| Compound | Symmetry | System | Theory | mid-gap defect formation energy in the most favourable chemical-potential limit [eV] |
|---|---|---|---|---|
| monoclinic Mg5CdS6 | C2/m | point defect V_Cd | the study of a defect (r²SCAN, against HSE06's band edges) | 0.16 |